DFT results

Calculations on CaCsSCl in R3m with rVV10 yield a compression modulus of 31 GPa.
Calculations on Ta2Ru3Al in Cmmm with SevenNet-l3i5 (machine-learned potential) (remark: doubtful: it relaxed to a cell whose proportions differ from the given one's by over 8%) yield a compression modulus of 263 GPa.